Simulation summary

We ran r2SCAN meta-GGA on the (010) surface of WAg [Cmme] (8.9 Å film) and found that its surface energy γ is 1.87 J/m2.
When the (101) surface plane of Mg₄GaSn [P4/mmm] (film 7.6 angstroms in thickness) is calculated with r2SCAN+D3(BJ)-ATM, the surface energy γ is 0.72 J/m2.
We ran r2SCAN meta-GGA on the (110) surface plane of Co₃CuAl₄ [P2/m] (film 6.9 angstroms in thickness) and found that its surface energy γ is 1.98 J/m2.
We ran r2SCAN meta-GGA on the (110) surface plane of Fe₂CoPtNi₂ [P4mm] (film 7.3 angstroms in thickness) (remark: doubtful: it includes the strain energy of another functional's geometry) and found that its surface energy γ is 2.23 J/m2.
When the (100) surface of Zr4Mn [I4/m] (11.7 Å film) is calculated with vdW-DF-C09 (remark: doubtful: it includes the strain energy of another functional's geometry), the surface energy γ is 2.30 J/m2.
We ran PET-OMat-S (machine-learned potential) on the (110) surface plane of Sc₂NiAg [P4/mmm] (film 4.5 angstroms in thickness) and found that its surface energy γ is 1.01 J/m2.
We ran r2SCAN meta-GGA on the (010) surface plane of Zr₂IrZn [P2₁/m] (film 8.6 angstroms in thickness) and found that its surface energy γ is 1.89 J/m2.
We ran MACE-MPA-0 (machine-learned potential) on the (11-20) surface plane of TiTa₂NbMo₄ [R-3m] (film 11.3 angstroms in thickness) and found that its surface energy γ is 2.57 J/m2.
We ran HSE06 hybrid DFT on the (100) surface plane of trirutile NiTa₂O₆ (film 4.7 angstroms in thickness) and found that its surface energy γ is 1.13 J/m2.
We ran r2SCAN meta-GGA on the (010) surface plane of Pb₂HgS₂I₂ [C2/m] (film 6.6 angstroms in thickness) and found that its surface energy γ is 0.29 J/m2.
We ran DFT-LDA on the (11-20) surface plane of MgCuS₂ [P3m1] (film 3.8 angstroms in thickness) (remark: doubtful: it includes the strain energy of another functional's geometry) and found that its surface energy γ is 0.53 J/m2.
When the (010) surface plane of TiMo₂NbC₄ [C2/m] (film 6.1 angstroms in thickness) is calculated with HSE06 hybrid DFT (remark: doubtful: it includes the strain energy of another functional's geometry), the surface energy γ is 3.13 J/m2.
We ran optB86b-vdW+SOC on the (10-10) surface plane of UPt₃ [P6₃/mmc] (film 9.8 angstroms in thickness) (remark: doubtful: it includes the strain energy of another functional's geometry) and found that its surface energy γ is 1.95 J/m2.
When the (010) surface of Ti3CN2 [Cmcm] (12.7 Å film) is calculated with N12 (remark: doubtful: it includes the strain energy of another functional's geometry), the surface energy γ is 1.56 J/m2.
When the (100) surface plane of LaSnO [P4/nmm] (film 4.0 angstroms in thickness) is calculated with HSEsol (remark: doubtful: it includes the strain energy of another functional's geometry), the surface energy γ is 0.75 J/m2.
When the (101) surface of Y5Ru4Ga [P4/mmm] (13.3 Å film) is calculated with HSE06 hybrid DFT (remark: doubtful: it includes the strain energy of another functional's geometry), the surface energy γ is 1.77 J/m2.
We ran r2SCAN meta-GGA on the (001) surface plane of K₂MoO₂S₂ [C2/c] (film 12.3 angstroms in thickness) and found that its surface energy γ is 0.17 J/m2.
When the (110) surface plane of Ni₂AuCu [P4mm] (film 7.7 angstroms in thickness) is calculated with DFT (PBEsol), the surface energy γ is 1.87 J/m2.
We ran DFT (PBEsol) on the (110) surface plane of FeCo₂Pt [P4mm] (film 3.7 angstroms in thickness) and found that its surface energy γ is 2.59 J/m2.
When the (101) surface of NbPt3Al2 [P4/mmm] (8.2 Å film) is calculated with r2SCAN meta-GGA, the surface energy γ is 1.88 J/m2.
When the (10-11) surface of Co2Cu2Al [R-3m] (4.4 Å film) is calculated with DFT (PBEsol), the surface energy γ is 1.99 J/m2.
When the (100) surface plane of MgLa₂ [Cmcm] (film 3.8 angstroms in thickness) is calculated with PET-OMat-S (machine-learned potential), the surface energy γ is 0.78 J/m2.
When the (10-10) surface of HfZr2 [P6/mmm] (17.1 Å film) is calculated with HSE06 hybrid DFT (remark: doubtful: it includes the strain energy of another functional's geometry), the surface energy γ is 2.18 J/m2.
We ran HISS on the (101) surface plane of LaAgF₄ [P4/mmm] (film 13.2 angstroms in thickness) (remark: doubtful: it includes the strain energy of another functional's geometry) and found that its surface energy γ is 0.36 J/m2.
When the (10-10) surface plane of Pd₂Ag₇ [P-31m] (film 17.0 angstroms in thickness) is calculated with DFT-LDA (remark: doubtful: it includes the strain energy of another functional's geometry), the surface energy γ is 1.70 J/m2.
We ran GAM on the (11-20) surface plane of MoNi₂ [P6/mmm] (film 10.1 angstroms in thickness) (remark: doubtful: it includes the strain energy of another functional's geometry) and found that its surface energy γ is 2.75 J/m2.
When the (101) surface plane of La₂NiAl₄Ge₂ [I4/mmm] (film 16.6 angstroms in thickness) is calculated with PET-OMat-S (machine-learned potential), the surface energy γ is 1.01 J/m2.
We ran r2SCAN meta-GGA on the (100) surface plane of Cs₂IrClBr₅ [I4mm] (film 7.4 angstroms in thickness) and found that its surface energy γ is 0.11 J/m2.
We ran r2SCAN meta-GGA on the (110) surface plane of Mn₂Au₃Al [P4mm] (film 4.8 angstroms in thickness) and found that its surface energy γ is 0.87 J/m2.
When the (100) surface plane of ordered Ta₀.₈₇₅Nb₀.₁₂₅ [I4/mmm] (film 7.0 angstroms in thickness) is calculated with r2SCAN+SOC (remark: doubtful: it includes the strain energy of another functional's geometry), the surface energy γ is 2.55 J/m2.
We ran DFT (PBEsol) on the (11-20) surface plane of BaMgAu₂Al₂ [P-3m1] (film 6.7 angstroms in thickness) and found that its surface energy γ is 0.96 J/m2.
When the (110) surface plane of Ti₂CrCo [P4/mmm] (film 8.4 angstroms in thickness) is calculated with DFT (PBEsol), the surface energy γ is 2.53 J/m2.